DFT results

Within ωB97M-V//PBE0-D3(BJ), the gas-phase reaction Zr(iBu)(NMe2)3 → ZrH(NMe2)3 + Me2C=CH2 (remark: not checked against measurements) is found to have a reaction enthalpy at 298 K of 98.1 kJ/mol, a Gibbs energy of reaction at 298 K and 1 bar of 48 kJ/mol, a Gibbs energy of reaction at 500 K and 1 bar of 10 kJ/mol and a Gibbs energy of reaction at 700 K and 1 bar of -27 kJ/mol.
Within one-shot HSE06 on r2SCAN+rVV10 orbitals and geometries, a Pca2_1 Hf0.5Zr0.5O2 (110) slab in vacuum (8 cation layers) (polar c axis, layer-by-layer Hf/Zr ordering, 3 adsorbed NH3 per face per 37 Å² surface unit cell) (remark: not checked against measurements; some molecules are loosely bound and turn easily; sensitive to the arrangement of H; the k-mesh can miss a band edge) is found to have an ionisation energy (mean of both faces) of 5.96 eV, an electron affinity (mean of both faces) of 0.73 eV and a calculated band gap (counting any surface states) of 5.23 eV.